DFT results

MgS [P4$_{2}$/mnm, No. 136], +2% biaxial strain in the (110) plane, other dimensions held by DSH → calculated VBM–CBM gap 5.25 eV